With LDA, we obtain for niobium digermanide (NbGe2) (I4/mmm) (-0.75% biaxial strain parallel to (001)) a N(E) within ~0.2 eV of EF of 0.312 states/eV per atom and a Fermi velocity averaged over the Fermi surface of 6.826 10⁵ m/s. With r²SCAN-L, we obtain for CdCu7 (Fm-3m) a N(E) within ~0.2 eV of EF of 0.315 states/eV per atom. Calculations on NbZr4CN4 (R3m) with GGA-PBEsol yield a N(E) within ~0.2 eV of EF of 0.317 states/eV per atom. Calculations on hcp Ru (P63/mmc) with LAK yield a N(E) within ~0.2 eV of EF of 0.830 states/eV per atom and a Fermi velocity averaged over the Fermi surface of 6.386 10⁵ m/s.